Relaxed structures from a DFT study of the recoil ejection of Cl from the surface of initially bare Mo(100), then modified (added Cl: 5.1 per nm²)

They can include metastable forms, forms that only their symmetry keeps from distorting, and reference structures, such as a clean host or a free molecule. Many lattices were held, and may come from another functional. Learned potentials proposed many of the starting structures, and made any amorphous part.

A slab (4 Cl and 56 Mo atoms), relaxed in r2SCAN with the first 16 atoms held:
60
Lattice="8.8926 0 0 0 8.8926 0 0 0 25.5" pbc="T T F"
Mo 2.223 0 2
Mo 6.67 0 2
Mo 0 2.223 2
Mo 4.446 2.223 2
Mo 2.223 4.446 2
Mo 6.67 4.446 2
Mo 0 6.67 2
Mo 4.446 6.67 2
Mo 0 0 3.572
Mo 4.446 0 3.572
Mo 2.223 2.223 3.572
Mo 6.67 2.223 3.572
Mo 0 4.446 3.572
Mo 4.446 4.446 3.572
Mo 2.223 6.67 3.572
Mo 6.67 6.67 3.572
Mo 2.229 0 5.114
Mo 6.675 -0.001 5.114
Mo 4.44 2.224 5.114
Mo 8.886 2.224 5.114
Mo 2.229 4.446 5.114
Mo 6.675 4.446 5.114
Mo 4.44 6.67 5.114
Mo 8.886 6.67 5.114
Mo 4.441 0.001 6.699
Mo 8.887 0.001 6.699
Mo 2.227 2.222 6.699
Mo 6.674 2.222 6.7
Mo 4.441 4.448 6.7
Mo 8.887 4.448 6.699
Mo 2.227 6.669 6.7
Mo 6.674 6.669 6.7
Mo 2.218 0 8.247
Mo 6.665 0 8.247
Mo 0.003 2.224 8.247
Mo 4.45 2.224 8.247
Mo 2.218 4.447 8.247
Mo 6.664 4.446 8.247
Mo 0.003 6.67 8.248
Mo 4.45 6.67 8.247
Mo 2.211 2.227 9.841
Mo 6.657 2.227 9.842
Mo 0.011 4.443 9.841
Mo 4.458 4.443 9.841
Mo 2.21 6.674 9.841
Mo 6.657 6.673 9.841
Mo 0.012 8.89 9.841
Mo 4.458 8.889 9.841
Mo 2.542 0.059 11.351
Mo 6.988 0.058 11.352
Mo 4.129 2.163 11.352
Mo 8.574 2.164 11.352
Mo 2.54 4.505 11.351
Mo 6.986 4.506 11.351
Mo 4.129 6.609 11.352
Mo 8.574 6.61 11.352
Cl 3.342 1.106 13.468
Cl 7.786 1.109 13.468
Cl 3.339 5.553 13.468
Cl 7.786 5.554 13.467
